Computed values

Crystal, Case, Functional, Remark, Result
non-crystalline InGaZnO4 formed by cooling at 3 kelvin per picosecond, "Zn atom (bonded to 4 O at 1.96 to 2.00 Å), melt-quench model no. 1, without defects", LAK on r2SCAN geometries, such values missed their lab check; a learned potential made the glass, ⁶⁷Zn quadrupolar coupling constant C_Q 16.7 MHz
aqueous cleavage of the Ge-Ge bond of Ge(GeH3)(OH)2-GeH3 (a cluster model of germanium) by HF with H3O⁺, "3 additional explicit water molecules, 1 M preassociated etchant, associative pathway", ωB97M-V/SMD//B3LYP-D4, this method missed its lab check; ωB97M-V's barriers for Ge and SiGe are far above those from measured etch rates, "Gibbs free energy barrier at 25 °C (largest rise from the reactants or any preceding minimum, including off-path minima) 144.9 kJ/mol; log10 of the pseudo-first-order Eyring rate constant per bond in s⁻¹ at 25 °C and 1 mol/L preassociated etchant -12.6"
"Si-H scission by OH⁻ (aq., Si(GeH3)(OH)2-H cluster for SiGe)", "3 additional explicit H₂O, etchant at 1 mol L⁻¹, associative reaction path", ωB97M-V/SMD//B3LYP-D4, this method missed its lab check, "complexation free energy at 25 °C (reactant complex minus separated reactants) -10.7 kJ/mol; activation free energy from the separated reactants to the first transition state (Si–O bond formation) at 25 °C 36.9 kJ/mol; relative Gibbs energy of the intermediate adduct (25 °C, separated reactants taken as zero) 2.2 kJ/mol; Gibbs free energy of TS2 (Si–H bond cleavage with H transfer) relative to the separated reactants at 25 °C 35.0 kJ/mol; G(product complex) − G(separated reactants) at 25 °C -100.4 kJ/mol"
IrHF5 + H → IrF5 + H2 reaction with all species adsorbed on Al/Ir-terminated IrAl(110), -, RPBE//rev-vdW-DF2, this method puts whole depositions too far uphill, "reaction energy E_rxn, non-interacting separate adsorbates 0.08 eV"